First-principles data

Q: What does r2SCAN+rVV10 give for the reaction MoCl5 → MoCl4* + Cl* at a full inhibitor layer of ethanol (bound by EtOH + OH* → C2H5O* + H2O; 3.4 per nm²), less one molecule per cell, on model native oxide of W: a-WO₃, 4.1 OH nm⁻² (1.46 nm² cell) (remark: one patch of a glass that a learned potential made)?
A: The reacting Mo-O distance at the transition state is 1.80 Å, the reacting Cl-W distance at the transition state is 2.38 Å, the reacting Mo-Cl distance at the transition state is 3.29 Å and the reacting O-W distance at the transition state is 1.99 Å.

Q: What does r2SCAN+rVV10 give for the reaction [C4H7O]* + Mo(cht)(CO)3 → [C4H7O]Mo(cht)(CO)2* + CO (Mo(cht)(CO)3 = tricarbonyl(cycloheptatriene)molybdenum) at a full inhibitor layer of butanal (bound by butanal → C4H7O* + ½ H2; 4.0 per nm²), less one molecule per cell, on pristine W(110) (1.48 nm² cell) (remark: a spectator ligand has slipped on or left its metal; an unconfirmed saddle)?
A: The reacting Mo-O distance at the transition state is 2.18 Å and the reacting Mo-C distance at the transition state is 2.91 Å.

Q: What does r2SCAN+rVV10 give for the reaction [C8H18O3P]* + Mo(CO)6 → [C8H18O3P]Mo(CO)5* + CO at a full inhibitor layer of octylphosphonic acid (bound by OctPO3H2 + OH* → PC8H18O3* + H2O; 4.1 per nm²) on a-SiO₂ with a surface OH coverage of 4.1 per nm² (1.45 nm² cell) (remark: one patch of a glass that a learned potential made; the slab has a lower form)?
A: The reacting Mo-O distance at the transition state is 2.76 Å and the reacting Mo-C distance at the transition state is 3.20 Å.